Q: What does DFT (LDA) give for a neutral missing tellurium atom (v_Te) (next to 4 Ga and 2 In) in In₂GaTe₂Se (space group I4mm) (30-atom cell, from the pure elements) (remark: doubtful: it includes the strain energy of another functional's geometry)?
A: The formation energy E_f is 1.3 eV.

Q: What does DFT-HSE06 give for a neutral missing silver atom (v_Ag) (13-fold site) in TiAg₂Cu₃Al₄ (space group Cm) (30-atom cell, from the pure elements) (remark: doubtful: it includes the strain energy of another functional's geometry)?
A: The formation energy E_f is 0.3 eV.

Task: estimate the PET-OMAD-S (machine-learned potential) result for neutral tantalum on the aluminum site (Ta_Al) in Ta₅WAl₂C₄ (space group P3̄m1) (48-atom cell, from the pure elements).
Answer: formation energy E_f 0.9 eV

Q: What does MACE-MPA-0 (machine-learned potential) give for a neutral missing hafnium atom (v_Hf) in HfNi₂Si₂ (space group P4/nmm) (40-atom cell, from the pure elements)?
A: The formation energy E_f is 3.4 eV.